| formula | space group | system | functional | remark | substitution energy E_sub [eV] |
|---|---|---|---|---|---|
| HfZr3Se6Te2 | Cm | Cl substituting for Se (site 4 of 6), 1 in 24 | rev-vdW-DF2 | doubtful: it includes the strain energy of another functional's geometry | -0.6 |